Calculated properties

At the r2SCAN level, hexagonal Pd6GeSi2 (10-10) (P-62m) (film thickness 22.7 Å) shows a work function of 4.67 eV.
At the PBE level, the point defect Hf_Ti^{×} in a sheet of ordered Hf0.5Ti0.5S2 (36-site supercell) shows a height between the outermost atoms of 2.975 Å, a mean outward shift of the defect site's first shell of neighbours of 0.087 Å and a largest shift of a host atom of 0.090 Å.
At the MS2 level, a two-dimensional (2D) nanosheet of 2H-tantalum disulfide (P63/mmc) (1L) shows a density of states within about 0.2 eV of the Fermi level of 0.743 states/eV per atom.
At the RPBE level, monoclinic ordered GeS0.5Te0.5 (Cm) shows a calculated widest gap near the Fermi level of 0.380 eV and a calculated gap between filled and empty levels of 0.380 eV.